compound, system, functional, result
gaseous B2Cl4⁻, "doublet, anion of: diboron tetrachloride", ωB97X-D3(BJ), Hirshfeld charge on each Cl atom -0.20 e; Hirshfeld charge on each B atom -0.09 e; Hirshfeld spin population on each Cl atom 0.07; Hirshfeld spin population on each B atom 0.35
gaseous CHCl=CHCl, "name: (Z)-1,2-dichloroethylene", ωB97X-D3(BJ), Hirshfeld charge on each Cl atom -0.01 e; Hirshfeld partial charge of each CH moiety 0.01 e
gaseous Si2HCl5⁺, "doublet, cation of: pentachlorodisilane", ωB97X-D3(BJ), Hirshfeld charge on each Cl atom 0.04 e; Hirshfeld charge of the SiH group 0.40 e; Hirshfeld partial charge on the silicon bearing no hydrogen 0.37 e; Hirshfeld spin population on each Cl atom 0.09; Hirshfeld spin population of the SiH fragment 0.32; Hirshfeld spin population ρ_s of the Si center without bonds to H 0.25
gaseous C2Cl4⁺, "doublet, cation of: tetrachloroethylene", ωB97X-D3(BJ), Hirshfeld charge on each Cl atom 0.22 e; Hirshfeld charge on each C atom 0.06 e; Hirshfeld spin population on each Cl atom 0.13; Hirshfeld spin population on each C atom 0.24